1. Al(CH3CH(CH2)CH3)3 adsorbed on Al/Ni-terminated NiAl(110) precovered with 7.3 CO per nm², 1.64 nm² cell: rev-vdW-DF2 (remark: a rough estimate, and no saddle) energy cost of forcing the molecule through the layer, with respect to the gas 0.27 eV
2. gaseous Rh(thd), name: (2,2,6,6-tetramethyl-3,5-heptanedionato)rhodium: B2GP-PLYP-D3(BJ)//ωB97X-D3(BJ) (remark: not checked against measurements; a ground state's spin is unsure) vertical ionisation energy (VIE) 6.81 eV, adiabatic IP 6.68 eV, adiabatic electron affinity (AEA) 0.58 eV, VDE of the anion 0.63 eV
3. low-density a-InGaZnO4 (ρ = 5.53 g/cm³), O atom (neighbours Ga at 1.89 Å (which has 4 O), Zn at 2.07 Å (5 O), In at 2.18 Å (5 O), In at 2.34 Å (6 O); H at 2.25 Å; 2.25 Å from the defect) at interstitial H (charge 0; as H on metal; nearest metals Zn at 1.8 Å, In at 2.4 Å, Zn at 2.5 Å, In at 2.9 Å and Ga at 3.2 Å): HSE06 on r2SCAN geometries (remark: a learned potential made the glass; this form is never the stable one in HSE06) isotropic ¹⁷O hyperfine constant a_iso -48.0 MHz, principal ¹⁷O hyperfine coupling constant of smallest magnitude -35.6 MHz, intermediate-magnitude ¹⁷O A-tensor principal component -35.8 MHz, principal ¹⁷O HFCC (largest in magnitude) -72.5 MHz
4. osmium in P63/mmc, freestanding [2-1-10]-oriented nanowire, 1.23 nm in diameter,, 23 atoms per repeat: r2SCAN (remark: not checked against measurements; magnetic here, unlike the bulk, perhaps spuriously) formation energy per atom relative to the parent bulk crystal at 0 K 1.074 eV/atom, excess energy per unit nominal surface area at 0 K 3.75 J m⁻²